First-principles data

* monoclinic La2Mo2C3 (space group C2/m), (010) surface plane, thickness t = 5.1 Å: DFT-PBEsol average DOS within approximately ±0.2 eV of the Fermi level 0.618 states/eV per atom
* orthorhombic Cu2GeS3 (space group Imm2), substitutional Zn impurity at the Cu site (Zn(Cu)), substitution level 1/10: hybrid DFT (HSE06) average DOS within approximately ±0.4 eV of the Fermi level 0.091 states/eV per atom
* Y2Zr2O7 (space group C2/m): HSE12 calculated bandgap energy 6.47 eV
* orthorhombic Fe4Co (space group Fmmm): MACE-MPA-0 (machine-learned potential) atomic volume 11.8 Å³/atom
* delafossite PdCoO2 (space group R-3m), substitutional Rh impurity at the Pd site (Rh(Pd)), substitution level 1/7: PET-OMAD-S (machine-learned potential) substitution energy 0.28 eV
* tetragonal CoTe (space group P4/nmm), nanosheet, 2L: hybrid DFT (HSE06) calculated bandgap energy 0.00 eV
* orthorhombic Mg2Cd3S3Se2 (space group Imm2), substitutional N impurity at the S site (N(S)) (site 2 of 3), substitution level 1/9: DFT (LDA) calculated largest eigenvalue gap in the neighborhood of the Fermi level 1.157 eV, calculated energy gap between occupied and unoccupied states 0.000 eV
* L12 Fe3Pt, substitutional Ge impurity at the Fe site (Ge(Fe)), substitution level 1/24: DFT-PBEsol substitution energy -0.76 eV
* VRu3Ge2 (space group P4/mmm), (101) surface, 5.7 Å film: DFT-PBEsol calculated bandgap energy 0.00 eV
* Rb4AsI (space group C2/m): SevenNet-0 (machine-learned potential) atomic volume 55.2 Å³/atom
* tetragonal BaFe2C2 (space group I4/mmm), neutral Ba-site vacancy (V(Ba)), 25-atom supercell, referenced to the pure elements: DFT-PBEsol ΔE_f 1.66 eV
* cubic Cs2ScAgF6 (space group Fm-3m), (110) surface plane, thickness t = 12.6 Å: r²SCAN+rVV10 conduction band minimum below the vacuum level 3.01 eV